Simulation summary

triclinic ZrHfI₃BrCl₂ (space group P1, no. 1) | HSE06+D3(BJ) (remark: doubtful: the cells may differ in a second way, such as a distortion that only some of them made, so their differences needn't come from the stated change) | theoretical band gap: 0.7 eV
cubic AlIn₇ (space group Fm3̄m, no. 225), Tl substitutional on In (next to 12 In), on 1 of 28 sublattice sites | DFT (r2SCAN) (remark: doubtful) | density of states within about 0.4 eV of the Fermi level: 0.551 states/eV per atom
hexagonal Co₃Ta (space group P6₃/mmc, no. 194), (0001) slab, 4.1 Å thick film | HSE03 | density of states within about 0.2 eV of the Fermi level: 0.311 states/eV per atom | spin polarisation near the Fermi level: -13.08 % | largest spin moment on one atom: 1.440 μB
beta-CuI (space group P3̄m1, no. 164), freestanding sheet, layer count 2 | SCAN | electron affinity: 2.7 eV; vs experimental value: CuI (F-43m): electron affinity 3 eV
trigonal Cu₄Ag₅ (space group P31m, no. 157) | DFT-PBEsol | volume: 14 Å³ per atom
Ba2Ca7 (space group P-31m), (10-11) surface, 10.1 Å film | r2SCAN+D3(BJ) | work function: 2.4 eV
tetragonal AgMgSr (space group P4/nmm, no. 129), (100) slab, 11.3 Å thick film | PET-OMat-S (machine-learned potential) | surface energy: 0.5 J/m²
TaCuZn2 (space group P4/mmm), (110) surface, 5.9 Å film | DFT-PBEsol | density of states within about 0.2 eV of the Fermi level: 0.556 states/eV per atom
Ni3CuAl2 (space group P4/mmm), neutral Ni vacancy (next to 4 Al, 4 Cu and 6 Ni), 24-atom cell | DFT (r2SCAN) | mean outward shift of the defect site's first shell of neighbours: -0.035 Å | largest shift of a host atom: 0.110 Å
orthorhombic MoScB₂ (space group Amm2, no. 38), (010) slab, 4.9 Å thick film | hybrid DFT (HSE06) (remark: doubtful: it includes the strain energy of another functional's geometry) | surface energy: 3.4 J/m²
tetragonal Ru₂NbTi (space group P4/mmm, no. 123), vanadium substitutional on Nb, on 1 of 8 sublattice sites | HISS (remark: doubtful: the cells may differ in a second way, such as a distortion that only some of them made, so their differences needn't come from the stated change) | density of states within about 0.4 eV of the Fermi level: 0.402 states/eV per atom
TaWMo2C4 (space group P3m1), (11-20) surface, 5.8 Å film | DFT (r2SCAN) | mean distance to the nearest neighbour: 2.082 Å | distance between the film's outermost nuclei: 4.391 Å | shortest distance between two atoms: 2.010 Å
monoclinic Y₂GeO₅ (space group C2/c, no. 15) | hybrid DFT (HSE06) | theoretical widest gap near the Fermi level: 5.878 eV | theoretical gap between filled and empty levels: 5.878 eV
cubic HfB₁₂ (space group Fm3̄m, no. 225), C substitutional on B, dopant: C, 2.08% | hybrid DFT (HSE06) | density of states within about 0.4 eV of the Fermi level: 0.077 states/eV per atom
tetragonal V₅Sb₄ (space group I4/m, no. 87), Mo substitutional on vanadium (12-fold site), on 1 of 15 sublattice sites | DFT (LDA) | density of states within about 0.4 eV of the Fermi level: 0.761 states/eV per atom
ZnHfN2 (space group I-42d), (110) surface, 5.0 Å film | hybrid DFT (HSE06) | ionization energy: 4.3 eV